Computed values

MoWPt₄ (space group C2/m); TM (remark: doubtful: it includes the strain energy of another functional's geometry); energy of mixing from WPt2 and MoPt2 in the Immm structure -1.769 meV/atom
Mo₃WPt₈ (space group C2/m); TM (remark: doubtful: it includes the strain energy of another functional's geometry); energy of mixing from WPt2 and MoPt2 in the Immm structure -0.910 meV/atom